DFT results

formula & symmetry & system & theory & result \\
\hline
Zn2SSe & R-3m & - & LDA & electronic DOS in a window of about ±0.2 eV centered on the Fermi energy 0.283 states/eV per atom; mean Fermi velocity ⟨v_F⟩ 4.012 10⁵ m/s \\
MgZnO2 & P3m1 & P3m1 ordering, 17% unlike pairs & SevenNet-l3i5+D3(BJ) (machine-learned potential) & V/N 12 Å^3/atom \\
Al5InGa2Sb2As6 & Pm & +2% uniaxial strain along [010], other dimensions held & r2SCAN+rVV10 & harmonic average of the effective mass of holes over crystal directions 0.309 m₀ \\
Ge3Si3N8 & Pm & (100) biaxial strain, ε_∥ = -1.5%, ε_⊥ = 0 & GGA-PBEsol & effective mass of electrons 0.39 m₀ \\